First-principles data

Ba2CaB2S6 (C2/m, no. 12); HSE06; calculated widest gap near the Fermi level: 3.172 eV; calculated gap between filled and empty levels: 3.172 eV
K2Na3AuO4 (C2/m), Ca substituting for K, 1 in 6; PBEsol (remark: doubtful: the moment doesn't fit the electron count, so bands are partly filled on this k-mesh); net spin moment of the cell: 0.563 μB; largest spin moment on one atom: 0.102 μB
Pb2Sn2SeTe3 (C2/m, no. 12); r2SCAN+rVV10 (remark: doubtful: it includes the strain energy of another functional's geometry); formation energy: -0.4 eV per atom
chalcopyrite silver aluminum selenide (I-42d, no. 122), substitutional P impurity at the Se site (P_{Se}), substitution level 1/16; MACE-MPA-0 (machine-learned potential); substitution energy: 1.0 eV
YSiTe3 (P-31m, no. 162), 2D slab, N = 2 layers; optB88-vdW; calculated smallest direct gap: 1.081 eV
Mg7Zn (P-6m2, no. 187), neutral Zn-on-Mg antisite (Zn_{Mg}) (site 1 of 3), supercell of 48 atoms; HISS (remark: doubtful); density of states within about 0.4 eV of the Fermi level: 0.269 states/eV per atom
La5P4As, (001)-oriented film, ~11 Å thick ({110} of the parent cubic lattice), outermost La replaced by Ce; PBEsol+SOC; work function: 3.4 eV
InGaAl3P5(100) surface (Imm2, no. 44), film thickness 3.9 Å; PBEsol; surface energy: 0.7 J/m²
BaMnP2S8(11-20) surface (P-3, no. 147), film thickness 8.7 Å; r2SCAN; surface energy: 0.4 J/m²
B2 ScIr(110) surface (Pm-3m, no. 221), film thickness 13.5 Å; LDA; calculated band gap: 0.0 eV
Pd2SnTe3Se3 (Cm, no. 8), neutral Se vacancy (V_{Se}) (next to 2 Pd and 1 Sn), supercell of 27 atoms; AM05; density of states within about 0.4 eV of the Fermi level: 0.472 states/eV per atom
Ti6Ta2Mo (P-3, no. 147); r2SCAN+SOC (remark: doubtful: it includes the strain energy of another functional's geometry); formation energy: 0.0 eV per atom
Li6NCl3(11-20) surface (P-3m1, no. 164), film thickness 7.2 Å; HSE06; ionization potential: 4.1 eV
InAu3Sn(100) surface (Pmmn, no. 59), film thickness 5.5 Å; r2SCAN (remark: doubtful); density of states within about 0.2 eV of the Fermi level: 0.431 states/eV per atom
Ta2Te3, sheet; r2SCAN (remark: doubtful); density of states within about 0.4 eV of the Fermi level: 0.346 states/eV per atom
Hf2VZn (P4/mmm, no. 123), neutral Zn-on-vanadium antisite (Zn_{V}), supercell of 32 atoms; r2SCAN; mean outward shift of the defect site's first shell of neighbours: 0.033 Å; largest shift of a host atom: 0.043 Å